Simulation summary

We ran DD-PBE0 on HSE06 geometries on a pair made of a N monovacancy and Ga-site Fe in α-GaN (charge +1, spin 5/2, about Cs symmetry, nucleus: Ga with 4 N at 1.94 to 1.95 Å, 3.2 Å from the atom with the most spin) (remark: the isotropic part lacks core polarization) and found that its isotropic ⁶⁹Ga hyperfine coupling a is 13.5 MHz and its axial ⁶⁹Ga hyperfine coupling b (A∥ = a + 2b) is 1.34 MHz.
When Mn on Ga's site in β-Ga2O3 (C2/m) (charge +1, spin 3/2, on the Ga site with 6 O at a mean 2.00 Å, about Cs symmetry, nucleus: Ga with 6 O at 1.92 to 2.13 Å, 3.06 Å from the atom with the most spin, mean of 2 alike) is calculated with r2SCAN on HSE06 geometries (remark: the isotropic part lacks core polarization; in a test radical the isotropic part was over 25% off the all-electron value), the isotropic ⁶⁹Ga hyperfine coupling a is 20.5 MHz and the axial ⁶⁹Ga hyperfine coupling b (A∥ = a + 2b) is 1.21 MHz.
We ran HSE06 on Ga-site Cr in InGaZnO4 (P2/m) (Ga and Zn ordered in rows, charge 0, spin 3/2, about Cs symmetry, nucleus: Ga with 5 O at 1.90 to 2.14 Å, 3.06 Å from the atom with the most spin) (remark: the isotropic part lacks core polarization) and found that its isotropic ⁶⁹Ga hyperfine coupling a is 27.6 MHz and its axial ⁶⁹Ga hyperfine coupling b (A∥ = a + 2b) is 1.14 MHz.